DFT results

In2BiSe (space group C2/m)
functional: DFT (PBEsol)
a: 6.038 Å
lattice parameter b: 6.048 Å
unit-cell edge length c: 5.971 Å
mass density: 7.884 g/cm³
average nearest-neighbor distance: 2.985 Å
average nearest-neighbor distance around Bi (CN = 6): 3.009 Å

Sn4SiGe3 (space group Pm), neutral Si-on-Ge antisite (next to 1 Si and 3 Sn), 32-atom cell, from the pure elements
functional: r2SCAN meta-GGA
formation energy: 0.14 eV

ordered Zr0.25Ti0.75N(100) (space group I4/mmm), 4.3 Å film
functional: PBEsol+DMFT
largest persistent d-electron local moment in the paramagnet: 0.114 Bohr magnetons
maximum equal-time d-shell moment: 1.442 Bohr magnetons
effective mass enhancement: 1.190

Ta2Re5 (space group C2/m)
functional: PET-OMAD-S (machine-learned potential)
shear modulus (VRH average): 100.9 GPa
E_VRH: 272.9 GPa
largest normal-mode wavenumber at the simulation cell's Brillouin-zone center: 204.8 cm-1
ν_H: 0.352
polycrystalline P-wave velocity: 4.710 km/s
shear sound speed (polycrystalline): 2.249 km/s